Calculated properties

Be₂GeLiSi (space group P4/nmm), -0.5% biaxial strain parallel to (001) by GGA-PBE -> E(ε) − E(0) 0.294 meV per atom, mean biaxial stress (tension positive) -0.804 GPa
orthorhombic zinc germanium nitride, -2.4% biaxial strain parallel to (010) by SevenNet-0 (machine-learned potential) -> E(ε) − E(0) 12.41 meV per atom, mean biaxial stress (tension positive) -7.073 GPa
Ba2CaWS6 (space group I4/m), -3% biaxial strain in the (001) plane by GGA-PBE -> E(ε) − E(0) 14.00 meV per atom, mean biaxial stress (tension positive) -3.063 GPa
H₃KNb (space group Pm3̄m), -1% biaxial strain parallel to (111) by GGA-PBE -> E(ε) − E(0) 1.207 meV per atom, mean biaxial stress (tension positive) -1.393 GPa
zinc-blende silicon carbide, +2% [001] uniaxial strain by GGA-PBEsol -> E(ε) − E(0) 4.199 meV per atom, uniaxial stress σ (positive in tension) 6.503 GPa
Sb4Se3Te3 (space group C2/m), +4.5% shear strain between [010] and [100] by rev-vdW-DF2 -> E(ε) − E(0) 4.039 meV per atom, shear stress 0.930 GPa
rubidium auride (RbAu) (space group Pm3̄m), under biaxial strain of -4.5% in the (001) plane, other dimensions fixed by revPBE -> E(ε) − E(0) 17.01 meV per atom, mean biaxial stress (tension positive) -1.821 GPa
Ge₃N₈Sn₃ (space group R3), +1.6% biaxial strain parallel to (0001) by GGA-PBE -> E(ε) − E(0) 5.157 meV per atom, mean biaxial stress (tension positive) 3.999 GPa
Pb5S2Se3 (space group R-3m), +1.5% uniaxial strain along [11-20], other dimensions held by LDA -> E(ε) − E(0) 1.882 meV per atom, uniaxial stress σ (positive in tension) 1.527 GPa
CdZn3Te4 (space group P3m1), -1.2% biaxial strain in the (0001) plane by CHGNet 0.3.0 (machine-learned potential) -> E(ε) − E(0) 1.069 meV per atom, mean biaxial stress (tension positive) -0.473 GPa
Si₃Sn (space group P4̄m2), +0.8% biaxial strain parallel to (001) by MACE-MPA-0 (machine-learned potential) -> E(ε) − E(0) 0.911 meV per atom, mean biaxial stress (tension positive) 0.757 GPa
Zn4WO7 (space group F-43m), +2% biaxial strain in the (111) plane, other dimensions held by LDA (remark: doubtful) -> E(ε) − E(0) 11.00 meV per atom